First-principles data

BaSi7N10 (Pc), interstitial N
functional: r2SCAN with HSE06 band edges
zero-phonon line (ZPL) for hole capture at q = -1: 3.06 eV
Franck–Condon shift for hole capture at charge -1: 1.43 eV
vertical emission energy for radiative hole capture by the -1 state: 1.63 eV
emission FWHM at room temperature for hole capture in charge state -1: 0.81 eV

Y2Pd5Si2 (P4/mmm, #123), (001)-oriented surface, 2 Pd termination above Si and, on the other side, YPd termination above 2 Pd
functional: DFT (r2SCAN)
average surface formation energy: 1.54 J m-2
average isotropic surface stress (positive = tensile): 0.7 N/m

Dy2OS2 (Pnma, #62), nitrogen dopant on an oxygen site
functional: r2SCAN with HSE06 band edges
remark: 4f levels left out
(0/-) level relative to the valence band maximum: 0.83 eV
(0/-) level's depth below the conduction band minimum: 2.30 eV

AgMgSn2Te4 (P2/m), (100) surface, ending in half a plane of AgMg over 2 Te
functional: r2SCAN+rVV10
surface energy σ: 0.60 J m-2

Tm4O4(BO3)Cl (P21/c, #14), missing boron atom, at the defect's most favorable μ limit
functional: r2SCAN with HSE06 band edges
defect formation energy at the valence band maximum (q = +2): 1.64 eV
defect formation energy at the valence band maximum (q = +1): 2.17 eV
defect formation energy at the valence band maximum (q = 0): 3.60 eV
defect formation energy at the valence band maximum (q = -1): 5.63 eV
defect formation energy at the valence band maximum (q = -2): 8.98 eV
defect formation energy at the valence band maximum (q = -3): 11.52 eV

BaCuSF (P4/nmm, #129), hydrogen interstitial
functional: hybrid DFT (HSE06)
(+/-) level relative to the valence band maximum: 1.45 eV
(+/-) level's depth below the conduction band minimum: 1.32 eV

SrAg2GeF8 (P2/m, #10), (101)-oriented surface, F termination above F, from the bulk band edges
functional: DFT (r2SCAN)
ionization potential: 6.42 eV

TaI2Cl2 (Immm, #71), oxygen dopant on a chlorine site
functional: r2SCAN+rVV10 with HSE06 band edges
emission FWHM at room temperature for hole capture in charge state -1: 0.34 eV

Cu2Zn0.5Mg0.5SiSe4 (Pmn21), random alloy
functional: DFT (r2SCAN)
formation enthalpy: -0.56 eV/atom

Cu2ZnSnSe3S (P1, #1), (1-10)-oriented surface, ZnSe termination above CuSe, from the bulk band edges
functional: DFT (r2SCAN)
conduction band minimum below the vacuum level: 5.31 eV

rock-salt ScS (Fm-3m), (100) surface, ending in ScS over ScS
functional: DFT (r2SCAN)
surface energy σ: 0.59 J m-2

h-BN (P63/mmc, #194), tungsten dopant on a boron site
functional: DD-RSH-CAM
zero-phonon line (ZPL) for hole capture at q = 0: 3.83 eV
Franck–Condon shift for hole capture at charge 0: 0.83 eV
avg. phonon energy (h⁺ capture at q = 0): 101 meV
lower bound on the HR factor for hole capture at charge 0: 8.2
classical nonradiative hole-trapping barrier (defect charge 0 before capture): 2.72 eV
vertical emission energy for radiative hole capture by the 0 state: 3.00 eV

La3TaO7 (P-1, #2), one lanthanum and one tantalum atom with their lattice sites swapped, charge: 0
functional: DFT (r2SCAN)
E_f (close antisite pair): 1.65 eV

2H delafossite CuAlO2, samarium dopant on a copper site, at the defect's most favorable μ limit
functional: r2SCAN with HSE06 band edges
defect formation energy with EF halfway between the VBM and CBM: 5.77 eV

Ca2AlSbO6 (P21/c, #14), (10-1)-oriented surface, 2 O termination above O, from the bulk band edges
functional: hybrid DFT (HSE06)
conduction band minimum below the vacuum level: 2.47 eV

MoN2 (P-6m2, #187), (0001)-oriented surface, N termination above Mo, from the bulk band edges
functional: DFT (r2SCAN)
conduction band minimum below the vacuum level: 5.61 eV